DFT results

α-PbF$_2$, gap: HSE06, wavelength: 589, thickness: 500 by an independent-particle absorption spectrum with spin-orbit coupling (PBE, with HSE06's shift) -> V$_d$ (with SOC) 29.9